DFT results

[TPSS] ZrMoSe₃Te [P3m1, trigonal], -1% biaxial strain in the (0001) plane: near-Fermi-level density of states (DOS, window half-width ≈ 0.2 eV) = 0.435 states/eV per atom